r2SCAN predicts that the substitutional F-P pair (both on Cu sites) in Cu in Fm-3m, No. 225 (supercell with 108 lattice sites) (remark: this method missed its lab check on indium's pairs in Cu and Ag; the two sharing one site, which wasn't tried, may be lower) has a binding energy E_b in the most energetically favorable arrangement identified (positive values indicate attraction) of 0.313 eV.